crystal, space group, theory, atomic volume [Å3/atom]
Bi1 F6 K1 Na2, Fm-3m, GGA-PBEsol, 21